Calculated properties

Calculations on the MgIrGe (10-10) surface [No. 189] (17.1 Å thick film) with r2SCAN meta-GGA yield a calculated band gap of 0.00 eV.
With HSE06 hybrid DFT, we obtain for the Mg4MnPd5 (110) surface [No. 123] (6.4 Å thick film) (remark: not the ground state) a calculated band gap of 0.00 eV.
With HSE06 hybrid DFT, we obtain for a (001) film of GeO2 (about 10 Å thick, with S for the outermost O) a calculated band gap of 3.50 eV.
Calculations on the Sr2PbGe2 (100) surface [No. 65] (6.0 Å thick film) with r2SCAN meta-GGA yield a calculated band gap of 0.00 eV.
With HSE06 hybrid DFT, we obtain for Pt2SeSO8 [Amm2] a calculated band gap of 1.62 eV.
Calculations on a 2D sheet of Ta2Cr2O11 [No. 166] (N = 2 layers) with r2SCAN+D3(BJ) yield a calculated band gap of 2.24 eV.
With OFR2, we obtain for the (010) surface of Rh2CuAl8 [C2/m] (20.4 Å film) a calculated band gap of 0.00 eV.
With rSCAN, we obtain for CsRbGeCl3Br [No. 38] a calculated band gap of 1.85 eV.
Calculations on Th4N2Bi2SO [No. 21] with PBE0 yield a calculated band gap of 1.23 eV.
With rMS-RPBEl, we obtain for Mo2RhNi [No. 139] a calculated band gap of 0.00 eV.
With r2SCAN meta-GGA, we obtain for the VGeO4 (110) surface [No. 109] (8.9 Å thick film) a calculated band gap of 0.26 eV.
Calculations on the tin arsenide (10-10) surface [No. 194] (10.3 Å thick film) with HISS yield a calculated band gap of 0.00 eV.